First-principles data

C2H2 adsorbed on Rh(111) with a precoverage of 6.0 CO nm⁻², periodic surface cell of 1.01 square nanometres
functional: rev-vdW-DF2
shortest C-Rh distance (adsorbate C, surface Rh): 2.00 Å
d(C–H) in the adsorbate: 1.10 Å
r(C–C) within the adsorbate: 1.38 Å